{"compound": "Pr3Tb3Al2Br6(010) surface", "space_group": "Fmmm, orthorhombic", "method": "r2SCAN meta-GGA", "adsorption energy of whole H2 in r2SCAN [eV]": -0.32}
{"compound": "Ca4(CN2)N2", "space_group": "P2/m", "system": "(11-2) surface", "method": "r2SCAN meta-GGA", "adsorption energy of whole H2 in r2SCAN [eV]": -0.09}